DFT results

According to MACE-MPA-0 (machine-learned potential), the (11-20) surface of La2IrAgSb2 (R3m) (7.1 Å film) has a surface energy of 0.8 J/m2. According to LDA, the (111) facet of cubic dipotassium monosulfide (Fm-3m) (4.2 Å slab) (remark: doubtful: it includes the strain energy of another functional's geometry) has a surface energy of 0.3 J/m2. At the SevenNet-l3i5 (machine-learned potential) level, orthorhombic ordered Mg₀.₂₅Zn₀.₇₅F₂ (Immm) shows a shear modulus (Hill average) of 36.52 GPa, a Young's modulus (Hill average) of 97.22 GPa, a highest zone-centre vibration of the computed cell of 484.6 cm⁻¹, an energy of mixing from MgF2 and ZnF2 in the P42/mnm structure of 2.859 meV/atom, a Poisson's ratio (Hill average) of 0.331 and a longitudinal speed of sound in a polycrystal of 5.802 km/s. At the PBE+D3(BJ) level, a neutral missing Sb atom (next to 1 Al and 3 Ga) in rhombohedral ordered Ga₀.₅Al₀.₅Sb (R3m) (28-atom host supercell, chemical potentials taken from the elemental phases) (remark: doubtful: it includes the strain energy of another functional's geometry) shows a defect formation energy of 2.8 eV. According to PBEsol, a Rb-for-Ba substitution in tetragonal Ba1 Ir2 P2 (I4/mmm) (1 in every 5 substituted) has a substitution energy of 1.4 eV. At the PBE level, an Al-for-Zn substitution (site 1 of 2) in 4H-zinc monosulfide (1 in every 16 substituted) (remark: doubtful) shows a net spin moment of the cell of 0.126 μB and a largest spin moment on one atom of 0.009 μB. At the TPSS level, triclinic Al1 In5 O12 W1 (P1) (remark: doubtful) shows a hole mass (harmonic mean over directions) of 2.953 m_e. According to PBE, the (110) facet of tetragonal ordered Zr₀.₅Ti₀.₅N (P4/mmm) (8.8 Å slab) has a work function of 2.3 eV. According to PBE+D3(BJ), a 2D form of monoclinic Pd1 S6 Ta2 (C2/m) (1-layer slab) has a density of states within about 0.2 eV of the Fermi level of 0.152 states/eV per atom. At the WC level, Hf substituting for Sc in ScOs2 (P63/mmc) (1 in 12) shows a density of states within about 0.4 eV of the Fermi level of 0.908 states/eV per atom. According to PBEsol, the (110) surface of CoPd2Ni2 (I4mm) (5.6 Å film) has a work function of 5.0 eV. At the r2SCAN level, the (110) surface of delta-TiH2 (Fm-3m) (4.6 Å film) shows a work function of 3.2 eV. At the r2SCAN level, Sr3ZrTiRuO9 (P3m1) shows a bulk modulus of 181 GPa. According to PBEsol, the (110) surface of L10 NiPt (P4/mmm) (9.5 Å film) has a work function of 5.4 eV. According to rVV10, a neutral missing O atom (site 2 of 2) in rhombohedral ordered LiTa₀.₅Nb₀.₅O₃ (R3) (40-atom host supercell, chemical potentials taken from the elemental phases) (remark: doubtful: it includes the strain energy of another functional's geometry) has a defect formation energy of 6.3 eV. According to LDA, a P-for-C substitution (site 1 of 2) in monoclinic ordered Si₂.₅Ge₁.₅C (Cm) (1 in every 6 substituted) has a density of states within about 0.4 eV of the Fermi level of 0.155 states/eV per atom.